Compound & System & Functional & Remark & ¹⁷O quadrupolar coupling constant C_Q [MHz] \\
\hline
amorphous InGaZnO4 (cooled at 270 K/ps) & O atom (bonded to 2 In and 1 Zn at 1.91 to 2.07 Å), defect-free, quenched sample 2 & r²SCAN with semicore states & such values missed their lab check; a learned potential made the glass & 4.60 \\